Crystal & Symmetry & Method & Remark & TaNb₃P₄–TaNb₃N₄ mixing energy (Cm endmembers as reference) [meV atom⁻¹] \\
\hline
TaNb₃PN₃ & Cm, #8 & LDA & doubtful: it includes the strain energy of another functional's geometry & 185.4 \\